compound, symmetry, system, theory, remark, result
Hf(CH3O)(MeCp)2(CH2) adsorbed on Si-terminated HfSi(210) (axes b < c < a), -, -, rev-vdW-DF2, -, shortest bond from adsorbate Hf to surface Si 2.84 Å; shortest bond from adsorbate Hf to surface Hf 3.54 Å; shortest bond from adsorbate C to surface Si 1.92 Å; shortest bond from adsorbate C to surface Hf 2.62 Å; shortest bond from adsorbate H to surface Hf 2.31 Å; shortest bond from adsorbate O to surface Hf 2.12 Å
aqueous-phase [NbOCl(OH)₃(H₂O)]−, -, "distorted octahedral coordination, spin singlet", B3LYP-D4/C-PCM with no outer waters, -, highest harmonic wavenumber 3825 cm-1
amorphous Al2O3 with 7.2 OH per nm², -, "intact adsorbed TaF5, coverage 0.90 per nm²", r2SCAN on r2SCAN+rVV10 geometries, "one small patch, and a learned potential made the glass; the surface is metastable, as it has a lower form; a bond of the surface opens", shift of the vacuum level by the adsorbate (relative to the adsorbate-free surface) 1.16 eV
rearranged amorphous SiO₂ surface with free OH at an adsorbed HF coverage of 5.5 nm⁻², -, surface unit cell of 1.45 nm², r2SCAN+rVV10, "a rebuilt layer, which a real surface needn't reach; one patch of a glass that a learned potential made", mean Bader charge before the modification (surface O bonded to 1 H of the added atoms) -1.66 e; mean Bader charge after the modification (surface O bonded to 1 H of the added atoms) -1.49 e; mean length of the intact back bonds to Si before the modification (surface O bonded to 1 H of the added atoms) 1.656 Å; mean length of the intact back bonds to Si after the modification (surface O bonded to 1 H of the added atoms) 1.617 Å
monoclinic HfO2(010) between TiN(001) electrodes with 3.7 more O per nm², -, O atom (bonded to 3 Hf at 2.08 to 2.27 Å; 2.3 Å from the defect's centre; 4.7 Å into the monoclinic HfO2(010) from the electrode's outer plane) at an O vacancy (4.3 Å into the monoclinic HfO2(010) from the electrode's outer plane) in a stack, LAK ΔSCF on r2SCAN geometries, atoms' shifts narrowly missed their lab check; one small model of the interface; includes a wider rearrangement of the stack; the oxide's binding energies are probably too high, "core-level O 1s binding energy (from the Fermi level, calibrated to one measured line) 530.90 eV"
nitrogen incorporated in place of oxygen in an amorphous In-Ga-O network (In-to-Ga ratio of 1 to 5), -, "on a threefold-coordinated O site with Ga neighbors at 1.84, 1.84 and 1.92 Å in the pristine host", HSE06 hybrid DFT, "a learned potential made the glass; not checked against measurements, and a related check on crystals missed; one site in one model", "reaction energy of filling the O vacancy (negative if favourable) (from ½N2, charge 0 when empty and -1 when filled, Fermi level at the conduction band minimum) -1.05 eV; reaction energy of filling the O vacancy (negative if favourable) (from ½N2, charge +2 when empty and -1 when filled, Fermi level at the conduction band minimum) -2.79 eV"
gaseous BrCl⁺, -, "doublet, cation of: bromine monochloride", ωB97X-D3(BJ), -, zero-point energy 0.034 eV; harmonic wavenumber 551 cm-1
IrAl intermetallic, Pm-3m, "one P atom captured by the Al monovacancy, P coordination: 8 Ir + 6 Al", r2SCAN meta-GGA, "the real crystal is probably full of vacancies, unlike this ideal one; rough, from a coarse k-mesh", relaxation volume 1.7 Å³
Br⁻ production by DEA to gas-phase CFBrI with CFI as the neutral fragment, -, -, PBE0-D3(BJ)//ωB97X-D3(BJ), not checked against measurements, thermochemical threshold energy at 0 K -0.97 eV
Mo(CO)₆ on Mo(321), -, -, optB88-vdW//rev-vdW-DF2, "the same calculation in rev-vdW-DF2 missed its lab check; some starts fell apart, so it may be short-lived", "adsorption energy (negative if bound) -4.94 eV; formation energy (against Mo(s), CH4(g), H2O(g) and H2(g)) 5.79 eV"
amorphous HfO₂ with 6.7 OH/nm², -, "band of the bend of OH bonded to two Hf (the 5th highest in wavenumber of 5 such; one mode per cell), 1.2 nm² supercell", r2SCAN+rVV10, "not checked against measurements; one small patch, and a learned potential made the glass", "infrared intensity (per cell, field normal to the surface) 30 km/mol"
anatase TiO₂ co-doped with 1 Bi substituting for Ti and 1 interstitial H per 8 formula units, -, "space group P1, fully optimized lattice, most stable atomic arrangement found", DFT (PBEsol), not checked against measurements, "lowest zone-center optical phonon (25-atom cell, no LO-TO splitting) 56 cm-1; highest zone-center optical phonon (25-atom cell, no LO-TO splitting) 3307 cm-1"
"gaseous YC12H42N3Si6, the monomer of Y2(C4H14NSi2)6 (C4H14NSi2 has SMILES C[SiH](C)[N-][SiH](C)C)", -, "from the crystal with space group P-1, 2 formula units per primitive cell", rev-vdW-DF2, -, dipole moment 2.62 D; lowest harmonic wavenumber 19 cm-1
aqueous cleavage of the Ga-N bond of [Ga(OH)3-NH2]⁻ (a cluster model of GaN in an alkali) by acid hydrolysis with H3O⁺, -, "extra explicit H2O: 3, etchant: 1 mol/L, reaction type: hydrolysis", B3LYP-D4/C-PCM, "this method missed its lab check; the metal has fewer neighbors than in many solids, so may react far more easily than its film; the metal may hold too few waters; ωB97M-V's barriers on metals are below measured ones", Gibbs energy rise at 25 °C (between the two points that set ωB97M-V's barrier) 46.4 kJ/mol
H-covered In₀.₅Ga₀.₅P(001)-2×2, -, "reaction Zn(CH3)2(g) + H* → ZnCH3* + CH4(g) (exchange with a surface group; the molecule's C atom bonds to the surface group's H atom, and the rest of the molecule stays on the surface) at a surface P atom, every dimer bearing a single H, lateral cell area of 1.28 nm²", ωB97M-V//r2SCAN+rVV10, not checked against measurements; one random arrangement of the alloy, "adsorption energy before reaction (negative if bound) -0.60 eV; reaction energy (from the separated reactants to the separated products) -1.12 eV; reaction energy (from the separated reactants to the adsorbed products, before desorption) -1.21 eV; desorption energy of the gaseous product 0.08 eV"
gaseous SeHCl, -, name: chlorohydridoselenium, ωB97M-V//ωB97X-D3(BJ), -, Se 4p share of the extra electron's orbital in the relaxed anion 63 %; Cl 3p share of the extra electron's orbital in the relaxed anion 34 %; root-mean-square radius of the extra electron's orbital in the relaxed anion 2.0 Å
gas-phase reaction RhCl(PF3)2 → RhCl(PF3) + PF3, -, -, a collision-limit estimate on PBE0-D3(BJ) with Lindemann falloff, not checked against measurements; spin-orbit coupling is treated only roughly; a ground state's spin is unsure; the products need a change of spin, "log10 of an upper bound on the rate constant in s⁻¹ (300 °C, in 100 Pa of N2) 1.2"
F on O's site in amorphous In-Ga-Zn oxide (In:Ga:Zn = 3:1:1), -, "at an O site originally bonded to Ga at 1.83 Å, In at 2.07 Å, In at 2.20 Å", HISS, a learned potential made the glass; not checked against measurements; one site in one model; includes a lasting rearrangement of the glass, transition level below conduction band (+1/-1) -0.92 eV
scandium arsenide (Sc₃As₂), Pnma, r2SCAN-optimized geometry with lattice parameters b < a < c, PBEsol + Boltzmann transport with a constant mean free path, the same calculation in r2SCAN missed its lab check; the mean Hall coefficient's sign depends on the scattering that is assumed; so anisotropic that a polycrystal's value can lie far from the mean, ordinary weak-field Hall coefficient at 295 K (negative if electron-like) (field along a) -0.831 ×10⁻¹⁰ m³/C; ordinary weak-field Hall coefficient at 295 K (negative if electron-like) (field along b) 3.65 ×10⁻¹⁰ m³/C; ordinary weak-field Hall coefficient at 295 K (negative if electron-like) (field along c) -3.47 ×10⁻¹⁰ m³/C; ordinary weak-field Hall coefficient at 295 K (negative if electron-like) (averaged over directions) -0.219 ×10⁻¹⁰ m³/C
P at the (10-11)[1-210] symmetric tilt boundary in hexagonal close-packed Ru, -, solute concentration per unit boundary area: 1.52 nm⁻², RPBE, the same calculation in r2SCAN missed its lab check, segregation energy from its most stable site in bulk Ru (negative if bound) (most stable site) -1.05 eV
electron ionization of gaseous OsI with loss of a neutral iodine atom to leave Os⁺ + 2e⁻, -, -, CCSD(T)//ωB97X-D3(BJ), not checked against measurements, thermochemical threshold energy at 0 K 10.55 eV
gas-phase reaction Si(OCH3)3(CH2CH2CH3) + Si(NH2)4 → Si(NH2)3(NHSi(OCH3)2(CH2CH2CH3)) + CH3OH, -, second reactant: a molecular model of an amino group; surface modeled: silicon nitride, ωB97M-V//ωB97X-D3(BJ), not checked against measurements, reaction enthalpy at 298 K 30.1 kJ/mol; Gibbs energy of reaction at 100 °C and 1 bar 34.6 kJ/mol; Gibbs energy of reaction at 200 °C and 1 bar 36.0 kJ/mol; Gibbs energy of reaction at 300 °C and 1 bar 37.5 kJ/mol; Gibbs energy of reaction at 400 °C and 1 bar 39.1 kJ/mol
the gas-phase dissociative ionization e⁻ + Ir(CO)(CNMe) → Ir(CO)⁺ + CNMe + 2 e⁻, -, CNMe: methyl isocyanide, B2GP-PLYP-D3(BJ)//ωB97X-D3(BJ), not checked against measurements, thermochemical threshold energy at 0 K 11.20 eV
Ga + Ta system (two neutral atoms in free space), -, "lowest-lying state found, central collision (b = 0), energy in the centre-of-mass frame", scalar-relativistic LDA, not checked against measurements, distance of closest approach (at 300 eV) 0.876 Å; distance of closest approach (at 1000 eV) 0.657 Å; distance of closest approach (at 3000 eV) 0.4824 Å
InGaZnO₄ in the amorphous phase, -, "O atom (bonded to 3 In and 1 Zn; 2.42 Å from the defect) at an O vacancy (charge +2; the missing O was bonded to 2 In, 1 Ga and 1 Zn; nearest metals In at 2.3 Å, Zn at 2.4 Å, In at 2.5 Å, Ga at 2.8 Å and Zn at 3.3 Å)", r2SCAN meta-GGA, such values missed their lab check; a learned potential made the glass, quadrupole coupling C_Q of ¹⁷O 2.45 MHz; field-gradient asymmetry η 0.25
t-phase (P42/nmc) ZrO₂ with Al and Si dopants on 12.5% and 6.25% of the cation sites and compensating vacancies on 3.12% of the O sublattice, -, "fully relaxed, single Zr₂₆Al₄Si₂O₆₂ SQS", r2SCAN meta-GGA, not checked against measurements, mean optical permittivity 4.71
AlMe3 adsorbed on β-Si3N4(10-10) with 4.5 NH2 and 4.5 NH per nm², -, "coverage 0.76 per nm², intact", CCSD(T)-corrected RPA+rSE//r2SCAN+rVV10, "not checked against measurements; counts from the monomer, though the vapour can be largely dimers", adsorption energy (negative if bound) -1.52 eV
gas-phase reaction W(NtBu)2Me2 → W(NtBu)2Me + Me, -, -, ωB97M(2)//PBE0-D3(BJ), -, bond dissociation enthalpy at 298 K 334.7 kJ/mol
aniline adsorbed on bare wurtzite ZnO(10-10), -, "adsorbed as the whole molecule, 0.75 per square nanometre", RPBE-D3//r2SCAN+rVV10, -, adsorption energy (negative if bound) -1.78 eV
"gas-phase dissociative electron attachment e⁻ + 1,4-C6H4F2 → C6H4F⁻ (SMILES Fc1cc[c]cc1) + F", -, "parent molecule: 1,4-difluorobenzene", PBE0-D3(BJ)//ωB97X-D3(BJ), not checked against measurements, thermochemical threshold energy at 0 K 4.23 eV
amorphous In-Ga-Zn oxide (In:Ga:Zn = 5:1:3), -, "O atom (bonded to 4 In; 3.84 Å from the defect) at interstitial H (charge +1; as a hydroxyl; nearest metals In at 2.5 Å, In at 2.7 Å, Zn at 2.8 Å, In at 2.9 Å and In at 3.0 Å)", HSE06 on r2SCAN geometries, such values missed their lab check; a learned potential made the glass, quadrupole coupling C_Q of ¹⁷O 0.94 MHz
NaCl-type ScAs, -, relaxed using the r2SCAN functional, PBEsol + Boltzmann transport with a constant relaxation time, the same calculation in r2SCAN missed its lab check on Hall coefficients for a constant mean free path; the mean Hall coefficient's sign depends on the scattering that is assumed, ordinary weak-field Hall coefficient at 295 K (negative if electron-like) -0.055 ×10⁻¹⁰ m³/C